Computed values

HSE06 with independent particles run on K₃SmI₆ (space group P2₁/c) finished: HSE06 Abbe number = 19.9, ε∞ (HSE06-IPA) = 3.45, optical absorption coefficient at 193 nm (HSE06 bands) = 41.50 per μm
HSE06 with independent particles run on MgPdO3 (space group P21/c) finished: HSE06 Abbe number = 8.2, ε∞ (HSE06-IPA) = 6.60, optical absorption coefficient at 193 nm (HSE06 bands) = 128.63 per μm
HSE06 with independent particles run on Cs₃MnBr₅ (space group I4/mcm) finished: HSE06 Abbe number = 35.9, ε∞ (HSE06-IPA) = 2.91, optical absorption coefficient at 193 nm (HSE06 bands) = 25.85 per μm
HSE06 with independent particles run on ilmenite-type MnGeO₃ (space group R3̄) finished: HSE06 Abbe number = 43.6, ε∞ (HSE06-IPA) = 3.60, optical absorption coefficient at 193 nm (HSE06 bands) = 20.68 per μm
HSE06 with independent particles run on PbTi3O7 (space group P21/m) finished: HSE06 Abbe number = 25.3, ε∞ (HSE06-IPA) = 4.20, optical absorption coefficient at 193 nm (HSE06 bands) = 86.99 per μm